| Crystal | System | Theory | Remark | Result |
|---|---|---|---|---|
| surface step Al(acac)(CH$_{3}$)$_{2}$* → Al(acac)(CH$_{3}$)* + CH$_{3}$* over Mo(321) | acac: acetylacetonate | harmonic transition-state theory on r2SCAN+rVV10//rev-vdW-DF2 | the same calculation in rev-vdW-DF2 missed its lab check on barriers | log10 of the rate constant of the forward reaction in s⁻¹ at 200 °C 11.8; log10 of the rate constant of the forward reaction in s⁻¹ at 300 °C 12.2; log10 of the rate constant of the forward reaction in s⁻¹ at 400 °C 12.4; base-10 logarithm of the per-site reverse rate constant in s⁻¹ at 300 °C and unit coverages 7.5 |
| the reaction ZrCpCl3* → Zr(cyclo[CCHCHCHCH])Cl3* + H* on Si-terminated ZrSi2(021) (axes c < a < b) | - | harmonic transition-state theory on rev-vdW-DF2 | this method missed its lab check on barriers; the barrier may be too low, as DFT didn't follow the whole path | log10 of the rate constant of the forward reaction in s⁻¹ at 200 °C 1.3; log10 of the rate constant of the forward reaction in s⁻¹ at 300 °C 3.3; log10 of the rate constant of the forward reaction in s⁻¹ at 400 °C 4.7; base-10 logarithm of the per-site reverse rate constant in s⁻¹ at 300 °C and unit coverages 0.4; log10 of the reaction probability per incident gas molecule at 300 °C -2.0 |
| Ni(iPr-amd)2* → Ni(CH$_{3}$CH(CH$_{3}$)NC(CH$_{3}$)NC(CH$_{3}$)CH$_{3}$)(iPr-amd)* + H* on Al/Ni-terminated NiAl(110) precovered with 3.0 C$_{2}$H$_{5}$ per nm² | 1.64 nm² cell, iPr-amd: N,N'-diisopropylacetamidinate | harmonic transition-state theory on rev-vdW-DF2 | this method missed its lab check on clean surfaces' barriers; may be too fast, as any rise to the separated fragments isn't counted | log10 of the rate constant of the forward reaction in s⁻¹ at 200 °C 4.1; log10 of the rate constant of the forward reaction in s⁻¹ at 300 °C 6.0; log10 of the rate constant of the forward reaction in s⁻¹ at 400 °C 7.4; decadic logarithm of the reactive sticking coefficient at 300 °C in the absence of blocking by the layer -5.4 |
| reaction Ru(CH2CHCHCH2)(PhEt)* → Ru(PhEt)* + CH2CHCHCH2* on Ru(10-15) precovered with 5.9 NH per nm² | 1.69 nm² cell, PhEt: ethylbenzene | harmonic transition-state theory on r2SCAN+rVV10//rev-vdW-DF2 | the same calculation in rev-vdW-DF2 missed its lab check on clean surfaces' barriers; the layer rearranges into a higher form than its reference, and a lower one may exist; the search may have missed a lower arrangement of the layer; may be too fast, as any rise to the separated fragments isn't counted | log10 of the rate constant of the forward reaction in s⁻¹ at 200 °C 7.9; log10 of the rate constant of the forward reaction in s⁻¹ at 300 °C 8.8; log10 of the rate constant of the forward reaction in s⁻¹ at 400 °C 9.5; decadic logarithm of the reactive sticking coefficient at 300 °C in the absence of blocking by the layer 0.0 |
| elementary step cyclo[CH(SiI$_{2}$)CHCHCHCH]_ads → Cp_ads + SiI$_{2}$_ads at the cobalt/silicon-terminated CoSi$_{2}$(110) surface | - | harmonic transition-state theory on rev-vdW-DF2 | this method missed its lab check on barriers; further bonds break past the saddle | log10 of the rate constant of the forward reaction in s⁻¹ at 200 °C 5.5; log10 of the rate constant of the forward reaction in s⁻¹ at 300 °C 6.8; log10 of the rate constant of the forward reaction in s⁻¹ at 400 °C 7.8 |
| reaction Ni(CH2CHCH2)* → Ni* + CH2CHCH2* on Ni/Si-terminated NiSi(010) (axes b < a < c) | - | harmonic transition-state theory on r2SCAN+rVV10//rev-vdW-DF2 | the same calculation in rev-vdW-DF2 missed its lab check on barriers; only an estimate, as no saddle converged | log10 of the rate constant of the forward reaction in s⁻¹ at 200 °C 4.0; log10 of the rate constant of the forward reaction in s⁻¹ at 300 °C 5.6; log10 of the rate constant of the forward reaction in s⁻¹ at 400 °C 6.8; base-10 logarithm of the per-site reverse rate constant in s⁻¹ at 300 °C and unit coverages 5.0 |
| reaction of adsorbed IrF$_{6}$ with adsorbed H to give adsorbed IrF$_{5}$ and adsorbed HF on Ir(211) pre-covered with 5.5 H atoms per nm² | supercell area of 1.09 nm² | harmonic transition-state theory on r2SCAN+rVV10//rev-vdW-DF2 | the same calculation in rev-vdW-DF2 missed its lab check on clean surfaces' barriers; only an estimate, as no saddle converged; may be too fast, as any rise to the separated fragments isn't counted | log10 of the forward rate coefficient in s⁻¹ per surface site at 200 °C, for unit coverages of the reactants 4.2; log10 of the forward rate coefficient in s⁻¹ per surface site at 300 °C, for unit coverages of the reactants 5.8; log10 of the forward rate coefficient in s⁻¹ per surface site at 400 °C, for unit coverages of the reactants 7.0 |
| the reaction AlH3(N(CH3)3)* → AlH3* + N(CH3)3* on Al/Rh-terminated RhAl(110) precovered with 3.0 CH2CHCH2 per nm² | 1.01 nm² cell | harmonic transition-state theory on rev-vdW-DF2 | this method missed its lab check on clean surfaces' barriers; only an estimate, as no saddle converged; may be too fast, as any rise to the separated fragments isn't counted | log10 of the rate constant of the forward reaction in s⁻¹ at 200 °C 6.8; log10 of the rate constant of the forward reaction in s⁻¹ at 300 °C 8.0; log10 of the rate constant of the forward reaction in s⁻¹ at 400 °C 8.9; decadic logarithm of the reactive sticking coefficient at 300 °C in the absence of blocking by the layer 0.0 |